Q: What does HSE06 with spin–orbit coupling give for the interface of CdSe with Zn0.0625Cd0.9375Se on a (001) Zn0.125Cd0.875Se substrate?
A: The band offset CBM(second layer) − CBM(first layer) is 0.0286 eV, the band offset VBM(first layer) − VBM(second layer) is 0.00527 eV, the theoretical band gap Eg of the first layer is 1.37 eV and the theoretical band gap Eg of the second layer is 1.41 eV.

Task: estimate the HSE06 with spin–orbit coupling result for the interface of Si0.96875Ge0.03125 with Ge on a (110) Si0.96875Ge0.03125 substrate.
Answer: band offset CBM(second layer) − CBM(first layer) 0.156 eV, band offset VBM(first layer) − VBM(second layer) -1.06 eV, theoretical band gap Eg of the first layer 1.11 eV and theoretical band gap Eg of the second layer 0.209 eV

Task: estimate the HSE06 with spin–orbit coupling result for the interface of Si with Ge on a (001) Si0.25Ge0.75 substrate.
Answer: band offset CBM(second layer) − CBM(first layer) 0.728 eV, band offset VBM(first layer) − VBM(second layer) -0.651 eV, theoretical band gap Eg of the first layer 0.627 eV and theoretical band gap Eg of the second layer 0.705 eV
Experimentally, the interface of Si with Ge has a conduction band offset of 0.15 eV (in size, n-N isotype heterojunction, C-V intercept) and a valence band offset of 0.74 eV (in size, Ge grown on Si, not strain-free).

Task: estimate the HSE06 with spin–orbit coupling result for the interface of ZnO with Mg0.25Cd0.125Zn0.625O on a (10−10) ZnO substrate.
Answer: band offset CBM(second layer) − CBM(first layer) 0.0135 eV, theoretical band gap Eg of the first layer 2.47 eV and theoretical band gap Eg of the second layer 2.72 eV

Task: estimate the HSE06 with spin–orbit coupling result for GaAs0.625P0.375/Al0.5Ga0.5As0.8125Sb0.1875 on GaAs(001).
Answer: band offset CBM(second layer) − CBM(first layer) 0.0873 eV, band offset VBM(first layer) − VBM(second layer) -0.182 eV, theoretical band gap Eg of the first layer 1.62 eV and theoretical band gap Eg of the second layer 1.52 eV

Task: estimate the HSE06 with spin–orbit coupling result for In0.25Ga0.75As0.1875Sb0.8125/Al0.9375Ga0.0625Sb on GaSb(001).
Answer: band offset CBM(second layer) − CBM(first layer) 0.732 eV, band offset VBM(first layer) − VBM(second layer) 0.356 eV, theoretical band gap Eg of the first layer 0.335 eV and theoretical band gap Eg of the second layer 1.42 eV

Task: estimate the HSE06 with spin–orbit coupling result for the interface of GaP with Al0.5625Ga0.4375As0.3125P0.6875 on a (110) GaP substrate.
Answer: band offset CBM(second layer) − CBM(first layer) -0.381 eV, band offset VBM(first layer) − VBM(second layer) 0.0230 eV, theoretical band gap Eg of the first layer 2.22 eV and theoretical band gap Eg of the second layer 1.86 eV

Task: estimate the HSE06 with spin–orbit coupling result for the interface of Si with Si0.71875Ge0.28125 on a (001) Si0.6875Ge0.3125 substrate.
Answer: band offset CBM(second layer) − CBM(first layer) 0.229 eV, band offset VBM(first layer) − VBM(second layer) -0.152 eV, theoretical band gap Eg of the first layer 0.918 eV and theoretical band gap Eg of the second layer 0.995 eV